Calculated properties

non-crystalline (Zr0.57Ti0.43)O2 by r²SCAN with HSE06's shift (remark: a learned potential made the glass) -> calculated Tauc-plot optical bandgap 4.197 eV, n at 633 nm 2.325
non-crystalline Al-Ta-O (cation ratio Al:Ta = 67:33) by r²SCAN with HSE06's shift (remark: a learned potential made the glass) -> calculated Tauc-plot optical bandgap 4.995 eV, n at 633 nm 1.847